Simulation summary

r²SCAN run on Cr3Si-type V3Ge, substitutional chromium impurity at the germanium site (Cr_Ge), Cr doping level: 12.5% finished: length of lattice vector a = 4.726 Å, avg. dopant–NN distance (12 neighbors) = 2.613 Å, volumetric strain based on volume per atom = -0.609 %
r²SCAN run on post-perovskite MgGeO3 (Cmcm), Nb substituting for Ge, 1 in 6 finished: length of lattice vector a = 2.863 Å, b = 9.371 Å, unit-cell parameter c = 7.040 Å, avg. dopant–NN distance (6 neighbors) = 2.036 Å, volumetric strain based on volume per atom = 3.735 %